DFT results

| compound | case | functional | remark | result |
|---|---|---|---|---|
| Ni(CH2CHCH2)2 on Al/Ni-terminated NiAl(110) in the presence of preadsorbed nickel (22.4 × 10¹⁴ atoms/cm²) | 0.94 nm² cell | rev-vdW-DF2 | the surface itself rearranges; the layer rearranges into a higher form than its reference, and a lower one may exist; an adsorbed state may be short-lived | net Bader charge on the adsorbate -0.39 e; work function change on adsorption -1.19 eV; highest harmonic wavenumber of the adsorbate 3042 cm-1 |
| Zr(NEtMe)4 adsorbed on a free monolayer of WS2 | coverage 0.72 per nm², intact | r2SCAN+rVV10 | - | net Bader charge on the adsorbate 0.03 e; vacuum level shift on adsorption -0.20 eV |
| InMe3 adsorbed on α-quartz SiO2(10-10) with 7.6 vicinal silanols per nm² | coverage 0.76 per nm², intact | r2SCAN+rVV10 | - | net Bader charge on the adsorbate 0.01 e; vacuum level shift on adsorption -0.10 eV |
| CH3O(ads) on CO-precovered Ru(0001) with a CO areal density of 5.9 × 10^14 cm⁻² | 1.02 nm² cell | rev-vdW-DF2 | - | net Bader charge on the adsorbate -0.40 e; work function change on adsorption -0.32 eV; highest harmonic wavenumber of the adsorbate 3059 cm-1 |
| SiH3N(CH3)2 on Si-terminated C54 TiSi2(111) with a preadsorbed chlorine density of 10.3 × 10¹⁴ atoms/cm² | 1.36 nm² cell | rev-vdW-DF2 | the surface itself rearranges; the layer rearranges into a lower form than its reference; it may split as it lands; the layer has a lower arrangement that the search missed; may include a further rebuilding of the surface | net Bader charge on the adsorbate 0.15 e; work function change on adsorption -0.59 eV; highest harmonic wavenumber of the adsorbate 3023 cm-1 |
| CH3CHCHCH2/Ir(100) | - | rev-vdW-DF2 | - | net Bader charge on the adsorbate 0.00 e; work function change on adsorption (one adsorbate per 1.19 nm²) -0.79 eV; highest harmonic wavenumber of the adsorbate 3059 cm-1 |
| AlH(CH3) adsorbed on Al-terminated RuAl(100) precovered with 5.6 Cl per nm² | 1.07 nm² cell | rev-vdW-DF2 | the search may have missed a lower arrangement of the layer | net Bader charge on the adsorbate 0.58 e; work function change on adsorption -0.34 eV; highest harmonic wavenumber of the adsorbate 3008 cm-1 |
| ClF3 adsorption complex on clean Pt(111) | coverage 0.94 per nm², intact | r2SCAN+rVV10 | at best metastable, as a reacted form is lower in r2SCAN+rVV10 | net Bader charge on the adsorbate -0.11 e; work function change on adsorption -0.03 eV |
| WF6 on chlorine-treated α-Al2O3(0001) with 5.1/nm² terminal Cl and 5.1/nm² bridging OH | coverage 0.73 per nm², intact | r2SCAN+rVV10 | at best metastable, as a reacted form is lower in r2SCAN+rVV10 | net Bader charge on the adsorbate -0.04 e; vacuum level shift on adsorption -0.28 eV |
| adsorbed O atom on CO-precovered Rh(211), CO precoverage 9.4 × 10¹⁴ cm⁻² | 1.07 nm² cell | rev-vdW-DF2 | - | net Bader charge on the adsorbate -0.70 e; work function change on adsorption 0.10 eV; highest harmonic wavenumber of the adsorbate 494 cm-1 |
| adsorbed TDMAHf on an adsorbate-free ZrN(100) surface | coverage 0.73 per nm², intact | r2SCAN+rVV10 | - | net Bader charge on the adsorbate -0.46 e; work function change on adsorption -0.14 eV |
| MoF3* on Si-terminated Mo3Si(110) precovered with 17.7 Si*/nm² | 1.35 nm² cell | rev-vdW-DF2 | an adsorbed state may be short-lived; the search may have missed a lower arrangement of the layer | net Bader charge on the adsorbate -0.88 e; work function change on adsorption 0.56 eV; highest harmonic wavenumber of the adsorbate 614 cm-1 |